First-principles data

* Cu$_{3}$Na$_{2}$Ge$_{4}$O$_{12}$ (P$\bar{1}$): DFT (r2SCAN) specific isochoric heat capacity c$_{v}$ at T = 298 K 0.547 J g⁻¹ K⁻¹
* LiV2O5 (Pmn21): r2SCAN+U and HSE06 C11 181 GPa, C12 38.6 GPa, C13 90.4 GPa, C22 49.3 GPa, C23 22.4 GPa, C33 172 GPa
* MoGa$_{2}$InO$_{6}$ (C2/c), at T = 600 K: r2SCAN+U phonon frequency below which 50% of the heat is carried for a grain size of 100 nm 80 cm⁻¹, phonon frequency below which 90% of the heat is carried for a grain size of 100 nm 209 cm⁻¹
* Rh$_{2}$MnTe$_{2}$Se$_{2}$ (C2/m), at T = 300 K: DFT (r2SCAN) phonon frequency below which 50% of the heat is carried 52 cm⁻¹, phonon frequency below which 90% of the heat is carried 110 cm⁻¹
* ZrSe$_{2}$S (P2$_{1}$/m): r2SCAN+rVV10 and r2SCAN average LO phonon energy 28 meV
* AlInAs$_{2}$ (R3m): r2SCAN and r2SCAN+rVV10 ordinary refractive index 3.125, refractive index for polarisation parallel to the c-axis 3.146
* V$_{3}$Sr$_{4}$O$_{10}$ (Immm): r2SCAN+U theoretical bandgap 0.00 eV
* cubic Laves phase Ir$_{2}$Th: DFT (r2SCAN) (remark: has imaginary modes) frequency of the most unstable phonon mode -32 cm⁻¹, highest phonon frequency ω$_{max}$ 206 cm⁻¹
* CoCs$_{2}$I$_{4}$ (Pnma): r2SCAN+U+rVV10 and HSE06 high-frequency dielectric constant 3.31, ionic dielectric constant 4.36, RI 1.82, linear birefringence 0.028, R (below E$_{g}$) 0.085, electronic polarisability 32.7 Å³ per formula unit
* AuSrBaSb (F$\bar{4}$3m): r2SCAN and r2SCAN+rVV10 (remark: signs depend on the cell's orientation) ionic contribution to the clamped EO tensor element r$_{41}$ 0.67 pm/V
* AlYC (Cmcm): HSE06 with spin–orbit coupling intrinsic σ/τ along c at 300 K 260 ×10¹⁸ per Ω m s, intrinsic σ/τ along c at 600 K 260 ×10¹⁸ per Ω m s, intrinsic σ/τ along c at 900 K 270 ×10¹⁸ per Ω m s
* Al$_{5}$CuSe$_{8}$ (C2): DFT (r2SCAN) high-frequency dielectric constant 5.91, ionic dielectric constant 2.46, RI 2.43, linear birefringence 0.012, R (below E$_{g}$) 0.174, electronic polarisability 49.6 Å³ per formula unit
* Cu$_{7}$BaK$_{3}$S$_{6}$ (C2/m), electron transport: r2SCAN with spin–orbit coupling (remark: The undoped crystal's own electrons and holes change the coefficient by 10 μV/K or more up to 10¹⁹ per cm³ at 600 K and up to 10²⁰ at 900 K, and the second set's often at heavier doping and lower temperature too. Those values hang on the gap, and on giving electrons and holes the same relaxation time. r2SCAN usually makes a gap too narrow. HSE06 gives these bands a gap of 1.12 eV) 600 K Seebeck coefficient when doped to 1e+18 carriers per cubic centimeter -166 μV K⁻¹, 600 K Seebeck coefficient when doped to 1e+19 carriers per cubic centimeter -276 μV K⁻¹, 600 K Seebeck coefficient when doped to 1e+20 carriers per cubic centimeter -151 μV K⁻¹, 600 K Seebeck coefficient when doped to 1e+21 carriers per cubic centimeter -27 μV K⁻¹
* silver aluminate (Pna2$_{1}$): DFT (r2SCAN) mean force-constant self-term for Ag 51 N/m, mean force-constant self-term for Al 434 N/m, mean force-constant self-term for O 262 N/m
* In2BP3O12 (P63/m): DFT (r2SCAN) high-frequency dielectric constant 2.72, ionic dielectric constant 3.43, RI 1.65, linear birefringence 0.015, R (below E$_{g}$) 0.060, electronic polarisability 19.8 Å³ per formula unit
* HgCu$_{2}$GeSe$_{2}$S$_{2}$ (C2), electron transport: r2SCAN with spin–orbit coupling (remark: The undoped crystal's own electrons and holes change the coefficient by 10 μV/K or more up to 10¹⁸ per cm³ at 300 K, up to 10¹⁹ at 600 K and up to 10¹⁹ at 900 K, and the second set's often at heavier doping and lower temperature too. Those values hang on the gap, and on giving electrons and holes the same relaxation time. r2SCAN usually makes a gap too narrow. HSE06 gives these bands a gap of 0.74 eV) maximum S²σ/τ at 300 K for abs(S) ≥ 100 μV/K 0.62 ×10¹⁰ W/(m K² s), maximum S²σ/τ at 600 K for abs(S) ≥ 100 μV/K 2.4 ×10¹⁰ W/(m K² s)